Simulation summary

elementary step HfNF3* + H* → HfNF2* + HF* on Hf/N-terminated HfN(100) by rev-vdW-DF2 (remark: a much lower path may exist; the saddle is mainly another motion than the bond's breaking; a reactant or product has no intact minimum) → breaking Hf-F bond distance at the TS 3.09 Å, TS F···H distance (bond formation) 0.97 Å, magnitude of the TS imaginary frequency with the slab atoms held fixed 215 1/cm, Bader charge on the adsorbate in the transition state (net) -1.19 e, zero-point vibrational energy correction to the forward reaction barrier 0.07 eV
orthorhombic Pmc2₁ MgZnO2 with Sb at 1.3×10²¹ cm⁻³ on 6.25% of Mg sites, ordered alloy, periodic neutral dopants, undoped r2SCAN lattice, site symmetry m, no SOC by HSE06 on r2SCAN geometries (remark: this method missed its lab check; another form is close in energy, and other methods may prefer it) → calculated change in Eg on adding as many electrons to the undoped host in jellium -0.164 eV, absorption-edge upshift ΔE (undoped host + jellium, same electron concentration n) 0.994 eV, Drude effective mass of the pure host with as many conduction electrons on a homogeneous positive background 0.473 m₀, unscreened plasma energy Ep of the undoped host with an equal conduction-electron density on a uniform positive background 1.96 eV
O vacancy with added Cl near the amorphous La2O3/amorphous SiO2 interface, within non-crystalline La2O3, 0.5 Å from interface no. 1 by TASK (remark: one site in one model; includes a wider rearrangement of the stack; its depth differs with its charge; the same calculation in HSE06 missed its lab check) → (+1/-1) charge transition level above the VBM of amorphous La2O3 2.64 eV
cobalt interstitial in amorphous Na2Si2O5, charge: +2, configurational average over supercells by HSE06 on r2SCAN geometries (remark: not checked against measurements; a learned potential made the glass; a lower path may be missing) → Em for migration 10 Å away from the lowest-energy site 2.11 eV
polar orthorhombic HfO2 with Ti substituting for 6.25% of the cations, (111)-oriented film at -2% epitaxial strain, biaxial, one Hf30Ti2O64 special quasirandom structure, uniform switching through the Pbcm phase, oxygen ions passing through the cation planes by r2SCAN (remark: the same calculation in r2SCAN+rVV10 missed its lab check; real films switch at far lower fields) → ideal coercive field from the steepest point of the switching energy profile, forward 17.7 MV/cm, backward intrinsic coercive field (maximum-slope estimate from the switching path) 17.1 MV/cm
4H-SiC (space group P63mc), C on Si's site next to S on C's site, 4H polytype, charge +1, spin 1/2, on the hexagonal site of C and the quasi-cubic site of Si, about Cs symmetry, nucleus: Si with 4 C at 1.87 to 1.90 Å, 2.63 Å from the atom with the most spin by PBEsol on HSE06 geometries (remark: the isotropic part lacks core polarization) → ²⁹Si a_iso -28.4 MHz, anisotropic part b of the silicon-29 hyperfine interaction (where A∥ = a + 2b) -1.70 MHz
short-circuited stack of SrO-terminated SrRuO3(001) bottom electrode, tetragonal P4mm BaTiO3 (001) film and Ir(001) top electrode, 17 cation planes thick, ending in TiO2, cubic perovskite SrRuO3 and fcc Ir strained to fit the film, abrupt single-domain model, polarized away from the top interface, at the interface that the polarization points toward by r2SCAN+rVV10 (remark: not checked against measurements) → number of contacts per unit area between film Ti and electrode O atoms 6.4 per nm², closest Ti(film)···O(electrode) contact 1.82 Å, average Ti(film)–O(electrode) contact distance 1.82 Å, number of contacts per unit area between film O and electrode Sr atoms 25.4 per nm², closest O(film)···Sr(electrode) contact 2.83 Å, average O(film)–Sr(electrode) contact distance 2.83 Å
reaction Ti(CH3NCH2)(N(CH3)2)* → Ti(N(CH3)2)* + CH3NCH2* on Si/Ti-terminated Ti5Si3(0001) by optB88-vdW//rev-vdW-DF2 (remark: the same calculation in rev-vdW-DF2 missed its lab check; the program warned about an electronic state) → activation energy from the adsorbed reactant 0.79 eV
aluminium nitride, O_N-O_N associate, charge +1, spin 1/2, about Cs symmetry, nucleus: N with 4 Al at 1.88 Å, 3.59 Å from the atom with the most spin by DD-PBE0 on HSE06 geometries (remark: this charge is never the stable one) → isotropic hyperfine parameter A_iso of ¹⁴N 37.5 MHz, ¹⁴N anisotropic hyperfine constant b (A∥ = a + 2b) 3.03 MHz, e²Qq/h (¹⁴N) 0.14 MHz, Voronoi spin population of the atom 0.075 electrons
aqueous cleavage of the Si-O bond of SiF-O at a corner of the cube Si8O12, whose other corners bear H (a cluster model of SiO2) by HF with H3O⁺, 3 more waters included explicitly, 1 mol dm⁻³ etchant with its components already associated, proceeds associatively by ωB97M-V/SMD//B3LYP-D4 (remark: this method missed its lab check; the change with temperature is unreliable) → activation free energy at 80 °C (largest rise from the reactants or any earlier minimum) 87.0 kJ/mol, log10 of the Eyring rate constant per bond (s⁻¹) at 80 °C and 1 M preassociated etchant 0.0
gaseous MnEt(CO)5⁺, doublet, cation of: pentacarbonyl(ethyl)manganese by ωB97X-D3(BJ) → Hirshfeld charge of the manganese atom 0.04 e, ethyl ligand charge (Hirshfeld) 0.17 e, lowest CO ligand charge (Hirshfeld) 0.13 e, highest Hirshfeld charge on any carbonyl ligand 0.19 e, net Hirshfeld spin population at the Mn site 0.55, Hirshfeld spin density on the ethyl group 0.42
perovskite SrTiO3 with 1 Bi for Sr and 1 Na for Sr in 8 formula units, lowest arrangement found, stress-free, space group P1, pseudocubic axes a ≤ b ≤ c, single domain at 0 K and fixed strain by r2SCAN+rVV10 with PBEsol's Born charges and ε∞ (remark: this method missed its lab check; functionals give different space groups; the cell is polar, so this may be a frozen ferroelectric's response; omits the quantum motion that keeps real SrTiO3 non-polar) → effective k value along b over ±1 MV/cm 274, induced dipole moment per unit volume along b at 1 MV/cm (dielectrically stiffer sense) 22.52 μC/cm2, Wst (1 MV/cm, E ∥ b, stiffer sense) 7.43 J/cm³
diamond (carbon), Be_C-Vac_C associate, spin-1/2 center with charge +1, near-Cs symmetry by DD-PBE0 on HSE06 geometries (remark: may not be the lowest state of this charge) → total spin-up minus spin-down population of the Be atoms 0.13 electrons, total spin-up minus spin-down population of the C atoms 0.87 electrons
Al3Ti (space group I4/mmm), free-standing 0.43 nm diameter [001] nanowire, D022 structure, 8 atoms per repeat, as Al6Ti2 by RPBE on rescaled r2SCAN geometries (remark: partly reconstructed from the ideal cut) → density of states at the Fermi level 0.516 states/(eV atom)
Co substituted for one N atom 4.3 Å below the TiN(100) surface by RPBE on rescaled rev-vdW-DF2 geometries (remark: the same calculation in rev-vdW-DF2 missed its lab check on pure metals; a lower state may have been missed; a lower magnetic state may have been missed) → substitution energy (Co taken from ferromagnetic solid Co, N returned to gaseous NH3 minus 3/2 H2) 4.26 eV
silicon nitride cluster model Si(NH2)2F-N(SiH3)2 at the first transition state of its NH3-facilitated Si–N hydrolysis in water, 3 further explicit waters, etchant at 1 mol/L, associative path; at this point: Si-O forms by ωB97M-V/SMD//B3LYP-D4 → Si-N WBO (bond to leaving group) 0.75, charge of the central Si in Knizia's intrinsic atomic orbital scheme 1.83 e, intrinsic atomic orbital (IAO) charge of the departing nitrogen -1.33 e, Wiberg index for the partially formed Si-O bond 0.08